r²SCAN gives Rb2PdAsP (P2_1/m) (+2.4% (001) biaxial strain) a low-frequency dielectric constant of 11.9.

GGA-PBEsol gives Na2PbSnCl6 (R3) (under uniaxial strain of -1% in the [0001] direction) a low-frequency dielectric constant of 18.9.

r²SCAN predicts that ordered BaSe0.75Te0.25 (I4/mmm) (under uniaxial strain of -0.5% in the [110] direction) has a low-frequency dielectric constant of 13.0.

r²SCAN gives ordered Mg0.4Zn0.6Se (R3m) a low-frequency dielectric constant of 8.3.

GGA-PBEsol predicts that LaLuY2O6 (Pm) has a low-frequency dielectric constant of 20.7.

GGA-PBEsol predicts that Hf2N2Se (P63/mmc) has a low-frequency dielectric constant of 21.7.

r²SCAN gives SrSbAsO6 (P312) a low-frequency dielectric constant of 9.3.

r²SCAN gives YAlF6 (Fm-3m) a low-frequency dielectric constant of 5.1.

r²SCAN predicts that bismuth oxysulphide (Pnnm) (at 16 GPa) has a low-frequency dielectric constant of 58.6.

GGA-PBEsol predicts that Rb3SeO4H (P-43m) (constrained to the Cs3SeO4H lattice) has a low-frequency dielectric constant of 10.9.

r²SCAN predicts that SrGa4O7 (C2/c) has a low-frequency dielectric constant of 9.5.

r2SCAN+D4 gives AlGa2PAs2 (I-4m2) (+3% uniaxial strain along [100]) a low-frequency dielectric constant of 11.8.